Computed values

## Ir(100) slab, initially bare, with H surface coverage of 6.8 atoms per square nanometre, cell area 1.18 nm²
RPBE//r2SCAN+rVV10 results
remark: r2SCAN+rVV10 missed its lab check on level shifts
work function change relative to the unmodified surface: 0.03 eV